We ran PBEsol on r2SCAN geometries on Rh on Ru's site in amorphous Ru50Zr50 (mean over sites) (remark: not checked against measurements; a learned potential made the glass; sites were chosen for an easy hop of the host's atom) and found that its binding energy to a neighboring Ru vacancy (positive = attractive) is -0.01 eV and its vacancy-mediated migration barrier into an adjacent Ru vacancy is 0.95 eV.